Simulation summary

## aqueous cleavage of the Si-Sb bond of SiH2(OH)-SbH2 (a cluster model of antimony-doped silicon) by HF2⁻, microsolvated by 3 extra waters, 1 mol/L etchant, associative route
r2SCAN-D4/SMD//B3LYP-D4 results
remark: this method missed its lab check; in ωB97M-V/SMD it lies below a neighboring minimum, so is no barrier from that side
Gibbs free energy ΔG at 25 °C of the second transition state, in which the Si–Sb bond breaks and H is transferred, referenced to infinitely separated reactants: 27.5 kJ/mol

## aqueous cleavage of the Si-O bond of Si(OH)2-O in the ring Si(OH)2O(Si(OH)2O)3 (a cluster model of SiO2) by water, +3 explicit H2O, pure H2O, associative
LC-ωPBE-D3(BJ)/SMD//B3LYP-D4 results
remark: this method missed its lab check; in ωB97M-V/SMD it lies below a neighboring minimum, so is no barrier from that side
Gibbs free energy of the second transition state (H transfer) relative to the separated reactants at 25 °C: 67.1 kJ/mol
G<sub>rel</sub> of the 4th TS (Si–O bond-breaking step, 25 °C, separated reactants as reference): 60.5 kJ/mol

## aqueous acid attack by H<sub>3</sub>O⁺ on cluster-modeled GaAs (Ga(OH)<sub>2</sub>(H<sub>2</sub>O)-AsH<sub>2</sub>) with hydrolytic Ga-As bond rupture, extra explicit H2O: 4, etchant: 1 mol/L, reaction type: hydrolysis
ωB97M-V/C-PCM//B3LYP-D4 results
remark: this method missed its lab check; no saddle was found, so a constrained structure stands in for it; in ωB97M-V/SMD it lies below a neighboring minimum, so is no barrier from that side; includes the metal's uptake of water; the metal may hold too few waters
relative free energy of TS2 at 25 °C (Ga-As cleavage, separated reactants taken as zero): 8.2 kJ/mol

## aqueous cleavage of the Si-O bond of Si(CH2NH2)(OH)2-OSiH3 (a cluster model of a low-k film or a silane's monolayer) by HF with H3O⁺, explicit solvation by 3 extra waters, 1 molar etchant in preassociated form, associative channel
ωB97M-V/SMD//B3LYP-D4 results
remark: this method missed its lab check; in ωB97M-V/SMD it lies below a neighboring minimum, so is no barrier from that side
Gibbs free energy of the second transition state (H transfer) relative to the separated reactants at 25 °C: -60.7 kJ/mol